Calculated properties

crystal  case  functional  remark  NQCC C_Q for ¹⁷O [MHz]  η_Q
melt-quenched amorphous InGaZnO4 (quench rate 270 K/ps)  O atom (bonded to 1 In, 1 Ga and 2 Zn; 3.29 Å from the defect) at interstitial H (charge +1; as a hydroxyl; nearest metals Zn at 2.3 Å, Zn at 2.4 Å, Ga at 2.5 Å, Ga at 2.8 Å and In at 3.2 Å)  r2SCAN meta-GGA  such values missed their lab check; a learned potential made the glass  -3.81  0.72